Compound & Symmetry & System & Functional & Remark & γ$_{surf}$ [J/m2] \\
\hline
Co2FeSi & Fm-3m & (110) surface, 6.0 Å film & DFT-LDA & doubtful: it includes the strain energy of another functional's geometry & 2.83 \\
alpha-NiS & #194 & (11$\bar{2}$0) slab, 6.8-Å-thick slab & PET-OMat-S (machine-learned potential) & - & 0.26 \\
N$_{2}$SiZn & #156 & (11$\bar{2}$0) slab, 10.7-Å-thick slab & GGA-PBE & - & 0.86 \\
FeSi-type CoSi & - & (001) slab, 8.8-Å-thick slab & GGA-PBEsol & - & 2.24 \\
AlO$_{4}$Ta & #12 & (001) slab, 12.3-Å-thick slab & GGA-PBEsol & - & 0.90 \\
BeCo$_{2}$Si & #225 & (110) slab, 3.8-Å-thick slab & DFT-LDA & doubtful: it includes the strain energy of another functional's geometry & 2.92 \\
GeN$_{4}$Si$_{2}$ & #11 & (010) slab, 5.9-Å-thick slab & PBEsol+D3 & doubtful: it includes the strain energy of another functional's geometry & 2.78 \\
GeNNaO & #29 & (100) slab, 8.4-Å-thick slab & GGA-PBE & doubtful: it includes the strain energy of another functional's geometry & 0.97 \\
BiNaO$_{2}$ & #15 & (001) slab, 4.8-Å-thick slab & GGA-PBEsol & doubtful: it includes the strain energy of another functional's geometry & 0.36 \\
Ag3In2BiO6 & C2/m & (010) surface, 5.1 Å film & PET-OMAD-S (machine-learned potential) & - & 0.89 \\
tiemannite (HgSe) & - & (110) slab, 8.7-Å-thick slab & GGA-PBEsol & - & 0.19 \\
AlCo & #12 & (001) slab, 7.8-Å-thick slab & r²SCAN & doubtful: it includes the strain energy of another functional's geometry & 2.00 \\
NTi & - & (001) slab, 12.7-Å-thick slab & MEAM (force field) & - & 1.77 \\
As$_{2}$CaV$_{2}$ & #164 & (11$\bar{2}$0) slab, 5.9-Å-thick slab & PET-OMat-S (machine-learned potential) & - & 0.92 \\
NbPt$_{2}$ & #71 & (110) slab, 9.1-Å-thick slab & DFT-LDA & doubtful: it includes the strain energy of another functional's geometry & 2.46 \\
CHfN$_{3}$Ti$_{3}$ & #160 & (11$\bar{2}$0) slab, 7.7-Å-thick slab & GGA-PBE & - & 2.77 \\